{"formula": "NbN", "sg": "P-6m2, hexagonal", "case": "beryllium hopping between interstitial positions", "xc": "DFT-r2SCAN", "Bader charge on Be in the most stable configuration [e]": 1.17, "magnetic moment of Be in the lowest-energy state [Bohr magnetons]": 0, "defect relaxation volume in the ground state [Å^3]": 6.6, "minimum Be-N distance in the ground state [angstrom]": 1.67}